- rutile germania (P4_2/mnm, No. 136), pair made of a Ga substitutional on Ge and a missing O atom, minimum-energy configuration at every charge state: DFT-r2SCAN (remark: not checked against measurements) lowest diagonal component of the elastic dipole tensor in its principal axes, for charge state +1 and a Fermi level at the valence band edge (positive if it swells the crystal) -0.8 eV, intermediate principal component of the defect elastic dipole in charge state +1, Fermi energy at the valence-band maximum, positive for a defect that expands the host 7.9 eV, largest principal value of the elastic dipole tensor in charge state +1 with the Fermi level at the VBM (positive for lattice expansion) 11.6 eV
- elementary step Ir(acac)3* → Ir(CH3C(O)CC(CH3)O)(acac)2* + H* on Ir(211) with 5.5 CH3 nm⁻² preadsorbed, 1.82 nm² cell, acac: acetylacetonate: RPBE//rev-vdW-DF2 transition-state destabilisation relative to the clean surface, both energies referenced to the gas (positive = less stable) 2.61 eV
- bixbyite In2O3 (Ia-3), Zn on In's site next to a vacancy of In, on the In site with 6 O neighbours at a mean 2.18 Å and the In site with 6 O neighbours at a mean 2.19 Å, net spin 3 μB at charge +1 and 2 μB at charge 0: DFT-HSE06 (remark: the same atoms are lower as another defect; the spin is unsure; the carrier changes its orbital on the way; the host also self-traps holes; such barriers missed their lab check, and real ones can be far lower) Marcus activation energy for hole capture by the defect in charge state 0 0.01 eV
- GaN (0001) face bearing NH3 on one in four first-layer Ga atoms and NH2 on all the others, once it has adsorbed 1.9 HCl/nm², A = 1.05 nm² per surface cell: HSE06//r2SCAN+rVV10 (remark: a rebuilt layer, which a real surface needn't reach; the polar slab has an unscreened field) vacuum level shift relative to the unmodified surface, referenced to the electrostatic potential deep in the slab 0.79 eV
- S on O's site near the interface of amorphous HfO2 on monolayer MoS2, 1.2 Å into the amorphous HfO2 from interface 1, at a site bonded to 3 Hf: TASK (remark: one site in one model; one charge is only metastable; includes a wider rearrangement of the stack; not converged with the cell's size; the same calculation in HSE06 missed its lab check) Et − EV (+4/+3, ML MoS2) 1.78 eV
- ZrSiO4 (zirconium silicate) (I4_1/amd, No. 141), pair made of a La substitutional on Zr and a missing O atom, charge +2, spin 1/2, about C1 symmetry, nucleus: O with 1 Si at 1.64 Å and 2 Zr at 2.13 to 2.28 Å, 2.7 Å from the atom with the most spin: DD-PBE0 on HSE06 geometries (remark: the defect's images may have set the spin's place) isotropic hyperfine interaction with the oxygen-17 nucleus -5.25 MHz, electron–nuclear dipolar coupling constant T for ¹⁷O (A∥ = A_iso + 2T) -2.34 MHz, ¹⁷O NQCC 3.19 MHz, atomic spin population (Voronoi partitioning) 0.012 electrons
- α-aluminum oxide, pair made of a N substitutional on O and a Zr substitutional on Al, charge -1, spin 1/2, about C1 symmetry, nucleus: Zr with 1 N at 2.06 Å and 5 O at 2.07 to 2.22 Å, part of the defect and with the most spin: DD-PBE0 on HSE06 geometries (remark: hardly checked against measurements for such a metal; much of the isotropic part may be the PAW potential's error; the isotropic part is numerically unsure by about 3 MHz; the orbital term is left out, and may be large; the isotropic part lacks core polarization) ⁹¹Zr isotropic hyperfine coupling constant 163 MHz
- Si dangling bond (backed by three C) with added SH near the interface of Al2O3 on 4H-SiC(0001), distance from interface 1 0.9 Å, within 4H-SiC, (0001) Si-face in contact with Al2O3: DFT-r2SCAN (remark: one site in one model; the passivant also bonds to other atoms; its depth differs with its charge; this method missed its lab check) sulfur-hydrogen bond length, charge state 0 1.340 angstrom, sulfur–hydrogen harmonic stretching wavenumber, charge state 0 2647 cm^-1, anharmonic S-H stretch wavenumber, charge state 0 2533 cm^-1, harmonic S-D stretching-mode wavenumber in the 0 charge state 1901 cm^-1, S-D local vibrational mode (LVM) frequency with anharmonic correction, charge state 0 1842 cm^-1
- a-GaZnO (Ga:Zn = 2:1), O atom (bonded to 1 Ga and 3 Zn; 3.17 Å from the defect) at an O vacancy (charge +2; the missing O was bonded to 2 Ga and 1 Zn; nearest metals Zn at 1.8 Å, Ga at 2.1 Å, Ga at 2.6 Å, Zn at 3.0 Å and Ga at 3.3 Å): DFT-r2SCAN (remark: such values missed their lab check; a learned potential made the glass; the sign means little, as η is near 1) C_Q (e²qQ/h) of ¹⁷O 3.54 MHz, electric-field-gradient (EFG) asymmetry η 0.90
- AlN(10-10), with one NH2 on each top Al and one H on each top N, C atom (in CH6AlN2; bonded to 3 H and Al) of the adsorbed product of the step N-AlMe2* + N2H4 → N-AlMe(NHNH2)* + CH4 (earlier: AlMe3 monomer binds at N-H and loses Me as CH4), coverage 1.08 per nm²: r2SCAN on r2SCAN+rVV10 geometries (remark: the product may have lower forms) Bader effective charge of carbon in the ground state -0.65 e, final-state Bader charge of C, including the core-hole charge -1.32 e, adsorbate's uptake of Bader electrons in response to core ionisation (overstates the charge transfer) 0.14
- hydroxylated anatase TiO2(001) slab with 4.7 terminally bound OH per nm² of surface, C atom (bonded to H, C and N; 1.2 Å above the adsorbate-free surface's top heavy atom) of intact adsorbed imidazole, adsorbed at a surface density of 0.78 × 10¹⁴ per cm²: r2SCAN+rVV10 (remark: the real surface's full reconstruction is left out) d_C-H 1.08 angstrom, d(C–C) 1.36 angstrom, d_C-N 1.38 angstrom
- gaseous CH3CF=CH2, name: 2-fluoropropene: G0W0@ωB97X-D3(BJ)//ωB97X-D3(BJ) IE of occupied level 1, numbered from the top with degenerate levels merged 10.0 eV, IE of occupied level 2, numbered from the top with degenerate levels merged 13.4 eV, IE of occupied level 3, numbered from the top with degenerate levels merged 14.2 eV, IE of occupied level 4, numbered from the top with degenerate levels merged 14.7 eV, IE of occupied level 5, numbered from the top with degenerate levels merged 14.9 eV, IE of occupied level 6, numbered from the top with degenerate levels merged 16.5 eV
- anatase polymorph of TiO2 with 1 In and 1 V incorporated substitutionally at Ti sites for every 16 formula units, most stable of the configurations tested, unstressed: r2SCAN+rVV10 (remark: this method missed its lab check; these methods wrongly put other TiO2 phases below rutile) relative phase energy E − E(rutile) 19.3 meV per formula unit
- ordered Hf0.5Zr0.5O2 (Pc, No. 7), pair made of a F substitutional on O and a F substitutional on O, polar orthorhombic phase, Hf and Zr in alternate (001) planes, charge +1, spin 1/2, on the O site with 1 Hf and 2 Zr at a mean 2.11 Å and the O site with 2 Hf and 1 Zr at a mean 2.11 Å, about C1 symmetry, nucleus: F with 2 Hf at 2.14 to 2.28 Å and 1 Zr at 2.33 Å, part of the defect, 2.33 Å from the atom with the most spin: DD-PBE0 on HSE06 geometries (remark: this charge is never the stable one) isotropic part of the fluorine-19 hyperfine coupling 16.1 MHz, axial component b of the fluorine-19 hyperfine interaction (A∥ = a_iso + 2b) 3.89 MHz, atomic spin population (Voronoi partitioning) 0.011 electrons
- the reaction SiH3CH3* → CH3* + SiH3* on Si-terminated Mo3Si(110) precovered with 5.9 I per nm², 1.35 nm² cell: harmonic transition-state theory on RPBE//rev-vdW-DF2 (remark: the layer rearranges into a higher form than its reference, and a lower one may exist) log10 γ (reaction probability per gas-phase collision with the surface, no blocking by the layer, 300 °C) -28.0
- hafnon (hafnium silicate), pair made of a B substitutional on Si and a N substitutional on O, charge +3, spin 1/2, about C1 symmetry, nucleus: O with 1 N at 1.17 Å and 2 Hf at 2.43 to 2.59 Å, 1.17 Å from the atom with the most spin: DFT-HSE06 spin-up minus spin-down p occupation in the atom's PAW sphere 0.154 electrons
- an Al vacancy near the interface of pseudomorphic Al0.25Ga0.75N on GaN(0001), 4.2 Å into the Al0.25Ga0.75N from interface 1, the Ga face, (0001), of GaN against Al0.25Ga0.75N, at a site bonded to 4 N: DFT-r2SCAN (remark: one site in one model; the defect moves or rebonds away from this site; a broken-symmetry spin state; the same calculation in HSE06 missed its lab check) defect effective U parameter centered on charge state +2 -0.29 eV, defect effective U parameter centered on charge state +1 0.00 eV
- gaseous i-C3F7CN, name: heptafluoroisobutyronitrile: G0W0@ωB97X-D3(BJ)//ωB97X-D3(BJ) IE of occupied level 1, numbered from the top with degenerate levels merged 13.7 eV, IE of occupied level 2, numbered from the top with degenerate levels merged 14.1 eV, IE of occupied level 3, numbered from the top with degenerate levels merged 14.5 eV, IE of occupied level 4, numbered from the top with degenerate levels merged 15.0 eV, IE of occupied level 5, numbered from the top with degenerate levels merged 15.7 eV, IE of occupied level 6, numbered from the top with degenerate levels merged 16.4 eV
- HfO2 (polar orthorhombic, No. 29) doped with Ca and Ta on 3.12% and 6.25% of the cation sites respectively, stress-free, Hf29Ta2CaO64 SQS supercell, one configuration: DFT (LDA) (remark: not checked against measurements) a lattice parameter 5.183 angstrom, cell length b 4.976 angstrom, lattice parameter c 4.999 angstrom
- monoclinic HfO2 (P21/c), Si on Hf's site next to a vacancy of O, on the O site with 3 Hf neighbours at a mean 2.08 Å, net spin 0 μB at charge -2 and 1 μB at charge -3, in a metastable form at charge -3: DD-r2SCAN (remark: a lower electronic state was found; it has rearranged away from the named sites; one charge is never the lowest (negative U); the host also self-traps holes; such values missed their lab check) 0 K emission peak width (FWHM) for capture of a VBM hole by the -3 charge state 0.46 eV
- InGaZnO4 (IGZO) (P2/m, No. 10), pair made of a Li substitutional on Zn and F at an interstitial site, Ga and Zn ordered in rows, charge +1, spin 3/2, about C1 symmetry, nucleus: Li with 1 F at 1.87 Å and 3 O at 1.94 to 2.22 Å, part of the defect, 2.41 Å from the atom with the most spin: DD-PBE0 on HSE06 geometries ⁷Li Fermi contact coupling A_iso -0.29 MHz, anisotropic ⁷Li hyperfine constant b (A∥ = a + 2b) 0.68 MHz, ⁷Li quadrupolar coupling constant CQ -0.25 MHz, atomic spin population (Voronoi partitioning) 0.003 electrons
- a-InZnO (In:Zn = 1:5), O atom (bonded to 1 In and 3 Zn; 3.81 Å from the defect) at interstitial H (charge +1; as a hydroxyl; nearest metals In at 2.5 Å, Zn at 2.5 Å, Zn at 2.6 Å, Zn at 2.8 Å and Zn at 2.8 Å): LAK on r2SCAN geometries (remark: such values missed their lab check; a learned potential made the glass; includes a lasting rearrangement of the glass) C_Q (e²qQ/h) of ¹⁷O 1.88 MHz
- FE PbZr0.5Ti0.5O3 (tetragonal, P4mm, (001) orientation) between the Ni-terminated faces of two NiAl(001) electrodes shorted together, 16 cation planes thick, ending in (Zr,Ti)O2 below and PbO above, ordered alloy, CsCl-type NiAl strained to fit the film, abrupt single-domain model, polarized toward the top interface, planes counted from the interface that the polarization points away from: r2SCAN+rVV10 (remark: not checked against measurements) average cation Bader charge in cation layer 1 2.38 e, average cation Bader charge in cation layer 2 1.41 e, average cation Bader charge in cation layer 3 2.46 e, average cation Bader charge in cation layer 4 1.40 e, average cation Bader charge in cation layer 5 2.46 e, average cation Bader charge in cation layer 6 1.40 e
- pristine Ru(0001), band of the W-C stretch of C bonded to O and W (2 modes per cell) at the reacting site after the step W(CO)6 → W(CO)5* + CO*, A_cell = 1.0 nm²: r2SCAN+rVV10 (remark: not checked against measurements; the product may have lower forms) IR intensity per cell with the field normal to the surface 5.9 km/mol
- F_i in a-In-Ga-Zn-O (In:Ga:Zn = 1:3:2), site where it relaxes to a fluoride ion in the -1 charge state, F coordinated to Ga (2.00 Å) and In (2.24 Å), Fermi level at the CBM, relative to ½F2: HSE06 (relaxed in HSE06) (remark: a learned potential made the glass; not checked against measurements; one site in one model) defect formation energy, q = -1 -3.63 eV
- NH2- and NH-covered beta-phase Si3N4(0001) (6.0 and 6.0 per nm², respectively), C atom (in C5H7O2, which has no bond to the surface; bonded to O and 2 C; one of 2 alike) of reacted acetylacetone (enol) (split into C5H7O2 (with no bond to the surface) and H (on N)), adsorbed at a surface density of 0.67 × 10¹⁴ per cm²: r2SCAN ΔSCF on r2SCAN+rVV10 geometries (remark: not checked against measurements; other products may be lower) C 1s binding energy shift referenced to the C bonded to O and 2 C in gas-phase Hacac, C-O bond length 1.25 Å, C-C bond lengths 1.43 to 1.50 Å -2.40 eV, initial-state part of the C 1s shift (relative to C bonded to O and 2 C in gaseous Hacac, C-O 1.25 Å, C-C 1.43 to 1.50 Å) -1.33 eV, final-state (screening) part of the C 1s shift (relative to C bonded to O and 2 C in gaseous Hacac, C-O 1.25 Å, C-C 1.43 to 1.50 Å) -1.07 eV
- Au/Cu(100) (single adatom, 1.5% biaxial compression): RPBE (remark: the same calculation in r2SCAN+rVV10 missed its lab check on metal adatoms) adsorption energy referenced to the isolated gas-phase atom (negative if bound) -2.674 eV
- the reaction Ni(tmeda)Cl2(g) + 3 SiH4(g) → NiSi2(s) + tmeda(g) + SiCl2(g) + 6 H2(g), tmeda: tetramethylethylenediamine: RPBE//rev-vdW-DF2 (remark: this method missed its lab check, putting depositions too far uphill) electronic reaction energy ΔEr -0.72 eV, reaction Gibbs energy at 200 °C with all gaseous species at partial pressures of 1 bar -3.43 eV, reaction Gibbs energy at 300 °C with all gaseous species at partial pressures of 1 bar -3.92 eV, reaction Gibbs energy at 400 °C with all gaseous species at partial pressures of 1 bar -4.43 eV
- Nb single atom on a free-standing 1H-WS2 monolayer with a single O-for-S substitution in the top S layer, binding site reached from above, in-plane periodic sheet, 81 atoms per cell excluding the adatom: HSE06+rVV10 on r2SCAN+rVV10 geometries E_HOMO vs. vacuum level on the side with the atom -4.38 eV, absolute LUMO level on the vacuum scale, atom side -3.70 eV
- gaseous SnMe(NMe2)2, name: bis(dimethylamido)(methyl)tin: G0W0@ωB97X-D3(BJ)//ωB97X-D3(BJ) (remark: not checked against measurements) IE of occupied level 1, numbered from the top with degenerate levels merged 7.0 eV, IE of occupied level 2, numbered from the top with degenerate levels merged 7.7 eV, IE of occupied level 3, numbered from the top with degenerate levels merged 8.3 eV, IE of occupied level 4, numbered from the top with degenerate levels merged 8.4 eV, IE of occupied level 5, numbered from the top with degenerate levels merged 9.2 eV, IE of occupied level 6, numbered from the top with degenerate levels merged 10.3 eV
- clean adatom/rest-atom reconstructed Si(111)-(2×2) after uptake of 3.9 HBr/nm², removal of one surface atom as SiHBr(g), A = 1.53 nm² per surface cell: rev-vdW-DF2//r2SCAN+rVV10 (remark: not checked against measurements; a rebuilt layer, which a real surface needn't reach; an upper bound) E_rem, lowest value among the sites found, any ligands sourced from the surface 4.10 eV
- H3O⁺-assisted hydrolysis of Si(GeH3)3–GeH3 (a cluster mimicking SiGe) at the Si–Ge bond in water, with 3 extra water molecules treated explicitly, 1 mol L⁻¹ etchant, direct pathway involving no adduct: ωB97M-V/SMD//B3LYP-D4 (remark: this method missed its lab check; probably too high, as the hydronium must stay beside the bond) E_elec(RC) rel. to isolated reactants -27.7 kJ/mol, E_rel(TS) vs. separated reactants, Si-O forming, Si-Ge breaking, 2 H transferred 125.3 kJ/mol, product complex (PC) electronic energy relative to infinitely separated reactants -46.0 kJ/mol